First-principles data

With rVV10, we obtain for a two-dimensional crystal of SeTe2 in R3m (layer number N = 1) a hole effective mass (harmonic mean over directions) of 0.798 m₀.

Calculations on the (11-20) surface of V2CGe in R3m (7.4 Å film) with HSE06 hybrid DFT yield a DOS within ~0.2 eV of E_F of 0.273 states/eV per atom, a spin polarisation of the electronic states near the Fermi level of -5.80 % and a highest spin moment of any atom of 1.425 Bohr magnetons.

Calculations on the (010) surface of NiSiSe in Pca21 (11.4 Å film) with GW (G₀W₀@r2SCAN) yield a calculated band gap of 0.92 eV.

With r2SCAN meta-GGA, we obtain for a neutral Zn_Nb center (site 2 of 5) in Nb14WZn in P4/mmm (cell size N_atoms = 32) a DOS within ~0.4 eV of E_F of 0.967 states/eV per atom.

Calculations on the (100) surface of Cd4HgS4Te in Imm2 (6.4 Å film) with vdW-DF-cx yield an IP of 5.07 eV.

Calculations on As3P2SbScY5 in Cm with r2SCAN+SOC (remark: doubtful: it includes the strain energy of another functional's geometry) yield an enthalpy of mixing ΔH_mix from the C2/m end members Sc6P2As3Sb and Y6P2As3Sb of 24.62 meV per atom.

With HSE12, we obtain for a (100) slab of ClNiO3Sr2 (about 8 Å thick, with vanadium in place of the outermost nickel) an electron affinity of 2.71 eV.

With r2SCAN+rVV10, we obtain for a neutral Te vacancy (site 1 of 3) in TaW3S5Te3 in Pm (24-atom cell, from the pure elements) an energy of formation of 2.50 eV.

With DFT (PBEsol), we obtain for a Cr_Mn center in Mn2Si2Y in I4/mmm (1-in-10 replacement) a unit-cell parameter a of 3.847 Å, a c-axis length of 10.26 Å, a ⟨d_NN⟩ (dopant site, 4-fold coordination) of 2.355 Å and an atomic volume change ΔΩ/Ω_0 of 0.365 %.

With r2SCAN meta-GGA, we obtain for Mg4ZrTiO8 in P-1 a mean atomic volume of 12.2 Å³/atom.

Calculations on a Zn_Al center in AlCu2GaSc4 in R-3m (1-in-4 replacement) with BEEF-vdW yield a DOS within ~0.4 eV of E_F of 0.803 states/eV per atom.

Calculations on a (110) slab of CdGeN2 in I-42d (film 8.6 angstroms in thickness) with vdW-DF-C09 yield a calculated band gap of 0.87 eV.

With HSE06 hybrid DFT, we obtain for an In_Sn center in AgBiSn2 in P21/m (1-in-12 replacement) an energy of substitution of -0.11 eV.

With r2SCAN meta-GGA, we obtain for a Si_Sn center in L12 Pt3Sn in Pm-3m (doped with 12.5% silicon) a unit-cell parameter a of 4.008 Å, a ⟨d_NN⟩ (dopant site, 12-fold coordination) of 2.778 Å and an atomic volume change ΔΩ/Ω_0 of -1.269 %.

Calculations on a (110) slab of MgN2Sn in I-42d (film 6.8 angstroms in thickness) with TPSS yield an electron affinity of 4.14 eV.

Calculations on a (100) slab of As4Ga5Sb in I-4m2 (film 8.1 angstroms in thickness) with HISS yield a calculated lowest direct band-gap energy E_dir of 1.668 eV.

Calculations on a neutral C_i center in Cu8Pt in I4/mmm (cell size N_atoms = 27) with r2SCAN meta-GGA yield a DOS within ~0.4 eV of E_F of 0.298 states/eV per atom.

Calculations on an Y_Cr center in MoSi2-type AlCr2 (1-in-18 replacement) with r2SCAN+rVV10 yield a DOS within ~0.4 eV of E_F of 0.743 states/eV per atom.

Calculations on the (110) surface of Co3CuAl4 in P2/m (6.9 Å film) with HSE06 hybrid DFT yield a DOS within ~0.2 eV of E_F of 0.256 states/eV per atom.

With HSE06 hybrid DFT, we obtain for a neutral V_Cl center in Br2ClInSr in P21/m (30-atom simulation cell, with respect to the elemental phases) (remark: doubtful: a label or description may not fit the structure that was computed) an energy of formation of 3.25 eV.

With vdW-DF2, we obtain for a B_Si center in Bi2O9Si3 in P63/m (1-in-6 replacement) a calculated maximum gap around the Fermi energy of 3.646 eV and a calculated HOMO-LUMO gap of 0.000 eV.

With r2SCAN+rVV10, we obtain for a W_Ta center in Ge2O8ScTa in I-4 (1-in-4 replacement) (remark: doubtful: it includes the strain energy of another functional's geometry) an energy of substitution of 3.97 eV.

Calculations on a (100) slab of Cd3Mg2STe4 in Imm2 (film 6.7 angstroms in thickness) with HSEsol yield a calculated lowest direct band-gap energy E_dir of 2.699 eV.

With HSEsol+SOC, we obtain for MgAuCu2 in I4/mmm a calculated band gap of 0.00 eV.

Calculations on RhZnSb in F-43m with PBEsol+DMFT yield a long-time d-shell moment in the paramagnet (maximum over sites) of 0.048 Bohr magnetons, a largest instantaneous d-shell magnetic moment of 1.072 Bohr magnetons and a QP mass enhancement of 1.056.

Calculations on Cd3SeTe2 in Cc with r2SCAN meta-GGA yield an E_form of -0.63 eV/atom.

With HSE06 hybrid DFT, we obtain for Cd3ZnS2Te2 in P3m1 a unit-cell parameter a of 4.324 Å, a c-axis length of 14.17 Å, a ρ of 5.226 g/cm³, a ⟨d_NN⟩ of 2.551 Å and a minimum distance between any two atoms of 2.349 Å.

Calculations on a neutral V_Rh center in MoRhZr2 in P4/mmm (32-atom simulation cell, with respect to the elemental phases) with HSE06 hybrid DFT (remark: doubtful: it includes the strain energy of another functional's geometry) yield an energy of formation of 2.77 eV.

With r2SCAN+D3(BJ)-ATM, we obtain for a Hg_Cd center (site 2 of 3) in Cd3S3Te2Zn2 in Cm (1-in-9 replacement) an energy of substitution of 1.05 eV.

With LDA+U, we obtain for a (110) slab of chalcopyrite CuGaSe2 (film 4.0 angstroms in thickness) (remark: doubtful: it includes the strain energy of another functional's geometry) an E_surf of 0.50 J m⁻².

With mBEEF, we obtain for LaSbSn2 in P4/mmm a DOS within ~0.4 eV of E_F of 0.586 states/eV per atom.

With PET-OMAD-S (machine-learned potential), we obtain for a (110) slab of Rh2Sn in Pnma (film 5.0 angstroms in thickness) an E_surf of 1.63 J m⁻².